First-principles data

Q: What does transition-state theory with Eckart tunneling on ωB97M-V//ωB97X-D3(BJ) give for the gas-phase protolysis BCl3 + HBr → BBrCl2 + HCl (remark: this method missed its lab check on rates)?
A: The log10 k at 100 °C (high-pressure limit, k in cm³ molecule⁻¹ s⁻¹) is -26.7, the log10 k at 200 °C (high-pressure limit, k in cm³ molecule⁻¹ s⁻¹) is -23.7, the log10 k at 300 °C (high-pressure limit, k in cm³ molecule⁻¹ s⁻¹) is -21.8 and the log10 k at 400 °C (high-pressure limit, k in cm³ molecule⁻¹ s⁻¹) is -20.3.

Q: What does transition-state theory with Eckart tunneling on r²SCAN-D4//ωB97X-D3(BJ) give for the oxidative addition reaction IrCl3 + CH3OH → IrH(CH3O)Cl3 in the gas phase (remark: the same calculation in ωB97M-V missed its lab check on rates; may be far slower at low pressure; the pair may be trapped as a complex; strong spin-orbit coupling is left out)?
A: The log10 k at 100 °C (high-pressure limit, k in cm³ molecule⁻¹ s⁻¹) is -15.9, the log10 k at 200 °C (high-pressure limit, k in cm³ molecule⁻¹ s⁻¹) is -15.6, the log10 k at 300 °C (high-pressure limit, k in cm³ molecule⁻¹ s⁻¹) is -15.3 and the log10 k at 400 °C (high-pressure limit, k in cm³ molecule⁻¹ s⁻¹) is -15.1.

Q: What does transition-state theory with Eckart tunneling on PW6B95-D3(BJ)//ωB97X-D3(BJ) give for the gas-phase protolysis Ru(C2H5)Cp(CO)2 + CH3OH → Ru(CH3O)Cp(CO)2 + C2H6 (remark: the same calculation in ωB97M-V missed its lab check on rates; part of the path wasn't followed, so the barrier may be higher)?
A: The log10 k at 100 °C (high-pressure limit, k in cm³ molecule⁻¹ s⁻¹) is -37.1, the log10 k at 200 °C (high-pressure limit, k in cm³ molecule⁻¹ s⁻¹) is -32.6, the log10 k at 300 °C (high-pressure limit, k in cm³ molecule⁻¹ s⁻¹) is -29.6 and the log10 k at 400 °C (high-pressure limit, k in cm³ molecule⁻¹ s⁻¹) is -27.4.

Task: estimate the transition-state theory with Eckart tunneling on r²SCAN-D4//ωB97X-D3(BJ) result for the homogeneous gas-phase step Mo(N(CH3)2)4 + CH3 ⟶ CH4 + Mo(CH3NCH2)(N(CH3)2)3 (remark: not checked against measurements; overstated, as the saddle lies below the reactants).
Answer: log10 k at 100 °C (high-pressure limit, k in cm³ molecule⁻¹ s⁻¹) -11.1, log10 k at 200 °C (high-pressure limit, k in cm³ molecule⁻¹ s⁻¹) -11.7, log10 k at 300 °C (high-pressure limit, k in cm³ molecule⁻¹ s⁻¹) -12.1 and log10 k at 400 °C (high-pressure limit, k in cm³ molecule⁻¹ s⁻¹) -12.3

Q: What does transition-state theory with Eckart tunneling on r²SCAN-D4//ωB97X-D3(BJ) give for Cl + Zn(CH3)2 → HCl + Zn(CH2)(CH3) (abstraction, gas phase) (remark: overstated, as the saddle lies below the reactants; the pair may be trapped as a complex)?
A: The log10 k at 100 °C (high-pressure limit, k in cm³ molecule⁻¹ s⁻¹) is -9.4, the log10 k at 200 °C (high-pressure limit, k in cm³ molecule⁻¹ s⁻¹) is -9.3, the log10 k at 300 °C (high-pressure limit, k in cm³ molecule⁻¹ s⁻¹) is -9.3 and the log10 k at 400 °C (high-pressure limit, k in cm³ molecule⁻¹ s⁻¹) is -9.2.

Task: estimate the transition-state theory with Eckart tunneling on PW6B95-D3(BJ)//ωB97X-D3(BJ) result for the gas-phase abstraction Ru(cymene)(chd) + CH3 → Ru(cyclo[C(CH(CH3)2)CHCHC(CH2)CHCH])(chd) + CH4 (chd: 1,3-cyclohexadiene, cymene: p-cymene) (remark: not checked against measurements).
Answer: log10 k at 100 °C (high-pressure limit, k in cm³ molecule⁻¹ s⁻¹) -17.7, log10 k at 200 °C (high-pressure limit, k in cm³ molecule⁻¹ s⁻¹) -17.0, log10 k at 300 °C (high-pressure limit, k in cm³ molecule⁻¹ s⁻¹) -16.5 and log10 k at 400 °C (high-pressure limit, k in cm³ molecule⁻¹ s⁻¹) -16.0

Q: What does transition-state theory with Eckart tunneling on CCSD(T)//ωB97X-D3(BJ) give for the gas-phase silylation BBr3 + SiHCl3 → BBr2SiCl3 + HBr (remark: not checked against measurements; its basis overbinds saddles with such heavy atoms, so the barrier is probably too low)?
A: The log10 k at 100 °C (high-pressure limit, k in cm³ molecule⁻¹ s⁻¹) is -37.4, the log10 k at 200 °C (high-pressure limit, k in cm³ molecule⁻¹ s⁻¹) is -32.7, the log10 k at 300 °C (high-pressure limit, k in cm³ molecule⁻¹ s⁻¹) is -29.6 and the log10 k at 400 °C (high-pressure limit, k in cm³ molecule⁻¹ s⁻¹) is -27.3.

Q: What does transition-state theory with Eckart tunneling on r²SCAN-D4//ωB97X-D3(BJ) give for the gas-phase ligand exchange RhCl3 + SiH(CH3)3 → RhHCl2 + SiCl(CH3)3 (remark: not checked against measurements; in ωB97M-V at 300 °C it's limited by collisions, so only an upper bound; a ground state's spin is unsure; needs a change of spin, so may be far slower; overstated, as the saddle lies below the reactants)?
A: The decadic logarithm of the infinite-pressure rate coefficient in cm³ s⁻¹ molecule⁻¹ for the singlet route at 100 °C is -9.5, the decadic logarithm of the infinite-pressure rate coefficient in cm³ s⁻¹ molecule⁻¹ for the singlet route at 200 °C is -9.5, the decadic logarithm of the infinite-pressure rate coefficient in cm³ s⁻¹ molecule⁻¹ for the singlet route at 300 °C is -9.4 and the decadic logarithm of the infinite-pressure rate coefficient in cm³ s⁻¹ molecule⁻¹ for the singlet route at 400 °C is -9.4.

Q: What does transition-state theory with Eckart tunneling on CCSD(T)//ωB97X-D3(BJ) give for the gas-phase protolysis Nb(CH3O)F4 + CH3OH → Nb(CH3O)2F3 + HF (remark: the same calculation in ωB97M-V missed its lab check on rates; overstated, as the saddle lies below the reactants; its basis overbinds saddles with such heavy atoms, so the barrier is probably too low)?
A: The log10 k at 100 °C (high-pressure limit, k in cm³ molecule⁻¹ s⁻¹) is -13.8, the log10 k at 200 °C (high-pressure limit, k in cm³ molecule⁻¹ s⁻¹) is -14.0, the log10 k at 300 °C (high-pressure limit, k in cm³ molecule⁻¹ s⁻¹) is -14.1 and the log10 k at 400 °C (high-pressure limit, k in cm³ molecule⁻¹ s⁻¹) is -14.1.

Q: What does transition-state theory with Eckart tunneling on PBE0-D3(BJ)//ωB97X-D3(BJ) give for the gas-phase oxidative addition Ir(Me-amd)(CO)2 + N2H4 → Ir(Me-amd)(NH2)2(CO)2 (Me-amd: N,N'-dimethylacetamidinate) (remark: the same calculation in ωB97M-V missed its lab check on rates; spin-contaminated; may be far slower at low pressure)?
A: The log10 k at 100 °C (high-pressure limit, k in cm³ molecule⁻¹ s⁻¹) is -42.9, the log10 k at 200 °C (high-pressure limit, k in cm³ molecule⁻¹ s⁻¹) is -37.1, the log10 k at 300 °C (high-pressure limit, k in cm³ molecule⁻¹ s⁻¹) is -33.2 and the log10 k at 400 °C (high-pressure limit, k in cm³ molecule⁻¹ s⁻¹) is -30.5.

Task: estimate the transition-state theory with Eckart tunneling on ωB97M-V//ωB97X-D3(BJ) result for the gas-phase ligand exchange SiH2ClCH3 + AlH3 → SiH3Cl + AlH2(CH3) (remark: not checked against measurements).
Answer: log10 k at 100 °C (high-pressure limit, k in cm³ molecule⁻¹ s⁻¹) -25.8, log10 k at 200 °C (high-pressure limit, k in cm³ molecule⁻¹ s⁻¹) -23.3, log10 k at 300 °C (high-pressure limit, k in cm³ molecule⁻¹ s⁻¹) -21.6 and log10 k at 400 °C (high-pressure limit, k in cm³ molecule⁻¹ s⁻¹) -20.4

Task: estimate the transition-state theory with Eckart tunneling on r²SCAN-D4//ωB97X-D3(BJ) result for the gas-phase silylation reaction WBr5 + SiH2Cl2 → W(SiHCl2)Br4 + HBr (remark: not checked against measurements; strong spin-orbit coupling is left out).
Answer: log10 k at 100 °C (high-pressure limit, k in cm³ molecule⁻¹ s⁻¹) -30.2, log10 k at 200 °C (high-pressure limit, k in cm³ molecule⁻¹ s⁻¹) -27.0, log10 k at 300 °C (high-pressure limit, k in cm³ molecule⁻¹ s⁻¹) -24.9 and log10 k at 400 °C (high-pressure limit, k in cm³ molecule⁻¹ s⁻¹) -23.4

Q: What does transition-state theory with Eckart tunneling on ωB97M-V//ωB97X-D3(BJ) give for the gas-phase abstraction Al(CH3CH(CH3)O)(CH3)2 + F → Al(CH3CH(CH3)O)(CH2)(CH3) + HF (remark: in ωB97M-V at 300 °C it's limited by collisions, so only an upper bound; overstated, as the saddle lies below the reactants; the pair may be trapped as a complex)?
A: The log10 k at 100 °C (high-pressure limit, k in cm³ molecule⁻¹ s⁻¹) is -9.3, the log10 k at 200 °C (high-pressure limit, k in cm³ molecule⁻¹ s⁻¹) is -9.2, the log10 k at 300 °C (high-pressure limit, k in cm³ molecule⁻¹ s⁻¹) is -9.2 and the log10 k at 400 °C (high-pressure limit, k in cm³ molecule⁻¹ s⁻¹) is -9.1.

Task: estimate the transition-state theory with Eckart tunneling on ωB97M-V//ωB97X-D3(BJ) result for the gas-phase protolysis Cu(P(CH3)3)Cp + HCl → Cu(P(CH3)3)Cl + CpH (remark: this method missed its lab check on rates).
Answer: log10 k at 100 °C (high-pressure limit, k in cm³ molecule⁻¹ s⁻¹) -14.9, log10 k at 200 °C (high-pressure limit, k in cm³ molecule⁻¹ s⁻¹) -14.7, log10 k at 300 °C (high-pressure limit, k in cm³ molecule⁻¹ s⁻¹) -14.5 and log10 k at 400 °C (high-pressure limit, k in cm³ molecule⁻¹ s⁻¹) -14.3

Task: estimate the transition-state theory with Eckart tunneling on PBE0-D3(BJ)//ωB97X-D3(BJ) result for the gas-phase protolysis Ti(NH2)2CpCl + NH3 → Ti(NH2)3Cp + HCl (remark: the same calculation in ωB97M-V missed its lab check on rates; a lower saddle may exist).
Answer: log10 k at 100 °C (high-pressure limit, k in cm³ molecule⁻¹ s⁻¹) -26.6, log10 k at 200 °C (high-pressure limit, k in cm³ molecule⁻¹ s⁻¹) -23.6, log10 k at 300 °C (high-pressure limit, k in cm³ molecule⁻¹ s⁻¹) -21.6 and log10 k at 400 °C (high-pressure limit, k in cm³ molecule⁻¹ s⁻¹) -20.2

Q: What does transition-state theory with Eckart tunneling on r²SCAN-D4//ωB97X-D3(BJ) give for the gas-phase proton-transfer reaction Ta(CH3O)I4 + CH3OH → Ta(CH3O)2I3 + HI (remark: the same calculation in ωB97M-V missed its lab check on rates)?
A: The log10 k at 100 °C (high-pressure limit, k in cm³ molecule⁻¹ s⁻¹) is -12.8, the log10 k at 200 °C (high-pressure limit, k in cm³ molecule⁻¹ s⁻¹) is -13.3, the log10 k at 300 °C (high-pressure limit, k in cm³ molecule⁻¹ s⁻¹) is -13.5 and the log10 k at 400 °C (high-pressure limit, k in cm³ molecule⁻¹ s⁻¹) is -13.6.

Q: What does transition-state theory with Eckart tunneling on ωB97M-V//ωB97X-D3(BJ) give for the gas-phase oxidative addition Ru(CH2CHCH2)2 + CH3OH → RuH(CH2CHCH2)2(CH3O) (remark: this method missed its lab check on rates; may be far slower at low pressure)?
A: The log10 k at 100 °C (high-pressure limit, k in cm³ molecule⁻¹ s⁻¹) is -19.1, the log10 k at 200 °C (high-pressure limit, k in cm³ molecule⁻¹ s⁻¹) is -18.2, the log10 k at 300 °C (high-pressure limit, k in cm³ molecule⁻¹ s⁻¹) is -17.6 and the log10 k at 400 °C (high-pressure limit, k in cm³ molecule⁻¹ s⁻¹) is -17.1.

Task: estimate the transition-state theory with Eckart tunneling on PW6B95-D3(BJ)//ωB97X-D3(BJ) result for the gas-phase proton-transfer reaction RuCl2(CO)3 + N2H4 → Ru(NH2NH)Cl(CO)3 + HCl (remark: the same calculation in ωB97M-V missed its lab check on rates; overstated, as the saddle lies below the reactants; the pair may be trapped as a complex).
Answer: log10 k at 100 °C (high-pressure limit, k in cm³ molecule⁻¹ s⁻¹) -11.3, log10 k at 200 °C (high-pressure limit, k in cm³ molecule⁻¹ s⁻¹) -12.0, log10 k at 300 °C (high-pressure limit, k in cm³ molecule⁻¹ s⁻¹) -12.4 and log10 k at 400 °C (high-pressure limit, k in cm³ molecule⁻¹ s⁻¹) -12.7

Q: What does transition-state theory with Eckart tunneling on PBE0-D3(BJ)//ωB97X-D3(BJ) give for the exchange reaction Pt(CH2CHCH2)2(g) + BH3(g) → PtH(CH2CHCH2)(g) + BH2CH2CHCH2(g) (remark: not checked against measurements)?
A: The log10 k at 100 °C (high-pressure limit, k in cm³ molecule⁻¹ s⁻¹) is -18.1, the log10 k at 200 °C (high-pressure limit, k in cm³ molecule⁻¹ s⁻¹) is -15.6, the log10 k at 300 °C (high-pressure limit, k in cm³ molecule⁻¹ s⁻¹) is -14.0 and the log10 k at 400 °C (high-pressure limit, k in cm³ molecule⁻¹ s⁻¹) is -13.2.

Q: What does transition-state theory with Eckart tunneling on r²SCAN-D4//ωB97X-D3(BJ) give for the ligand exchange Nb(N(CH3)2)5(g) + SiH2Cl2(g) → Nb(N(CH3)2)4Cl(g) + SiH2ClN(CH3)2(g) (remark: not checked against measurements)?
A: The log10 k at 100 °C (high-pressure limit, k in cm³ molecule⁻¹ s⁻¹) is -21.1, the log10 k at 200 °C (high-pressure limit, k in cm³ molecule⁻¹ s⁻¹) is -20.3, the log10 k at 300 °C (high-pressure limit, k in cm³ molecule⁻¹ s⁻¹) is -19.7 and the log10 k at 400 °C (high-pressure limit, k in cm³ molecule⁻¹ s⁻¹) is -19.2.

Task: estimate the transition-state theory with Eckart tunneling on PBE0-D3(BJ)//ωB97X-D3(BJ) result for the gas-phase proton-transfer reaction Rh(CH2CHCH2)3 + CH3CH2OH → Rh(CH2CHCH2)2(CH3CH2O) + CH3CHCH2 (remark: the same calculation in ωB97M-V missed its lab check on rates).
Answer: log10 k at 100 °C (high-pressure limit, k in cm³ molecule⁻¹ s⁻¹) -22.1, log10 k at 200 °C (high-pressure limit, k in cm³ molecule⁻¹ s⁻¹) -20.8, log10 k at 300 °C (high-pressure limit, k in cm³ molecule⁻¹ s⁻¹) -19.8 and log10 k at 400 °C (high-pressure limit, k in cm³ molecule⁻¹ s⁻¹) -19.2

Q: What does transition-state theory with Eckart tunneling on r²SCAN-D4//ωB97X-D3(BJ) give for the gas-phase abstraction Ir(acac)(cod) + CH3 → Ir(CH3C(O)CHC(CH2)O)(cod) + CH4 (acac: acetylacetonate, cod: 1,5-cyclooctadiene) (remark: not checked against measurements)?
A: The log10 k at 100 °C (high-pressure limit, k in cm³ molecule⁻¹ s⁻¹) is -15.3, the log10 k at 200 °C (high-pressure limit, k in cm³ molecule⁻¹ s⁻¹) is -14.9, the log10 k at 300 °C (high-pressure limit, k in cm³ molecule⁻¹ s⁻¹) is -14.5 and the log10 k at 400 °C (high-pressure limit, k in cm³ molecule⁻¹ s⁻¹) is -14.2.

Task: estimate the transition-state theory with Eckart tunneling on PW6B95-D3(BJ)//ωB97X-D3(BJ) result for the gas-phase reaction Hf(CH3O)(MeCp)2(CH3) + Si(O)(OSiH3)2 → Hf(OSi(OSiH3)2(cyclo[C(CH3)CHCHCHCH]))(CH3O)(MeCp)(CH3) (second reactant: a molecular model of a silanone, which is an Si=O; surface modeled: silica) (remark: not checked against measurements).
Answer: log10 k at 100 °C (high-pressure limit, k in cm³ molecule⁻¹ s⁻¹) -17.7, log10 k at 200 °C (high-pressure limit, k in cm³ molecule⁻¹ s⁻¹) -17.4, log10 k at 300 °C (high-pressure limit, k in cm³ molecule⁻¹ s⁻¹) -17.1 and log10 k at 400 °C (high-pressure limit, k in cm³ molecule⁻¹ s⁻¹) -16.9

Q: What does transition-state theory with Eckart tunneling on PBE0-D3(BJ)//ωB97X-D3(BJ) give for the gas-phase proton-transfer reaction TaF3I2 + HI → TaF2I3 + HF (remark: the same calculation in ωB97M-V missed its lab check on rates)?
A: The log10 k at 100 °C (high-pressure limit, k in cm³ molecule⁻¹ s⁻¹) is -18.6, the log10 k at 200 °C (high-pressure limit, k in cm³ molecule⁻¹ s⁻¹) is -17.6, the log10 k at 300 °C (high-pressure limit, k in cm³ molecule⁻¹ s⁻¹) is -16.9 and the log10 k at 400 °C (high-pressure limit, k in cm³ molecule⁻¹ s⁻¹) is -16.5.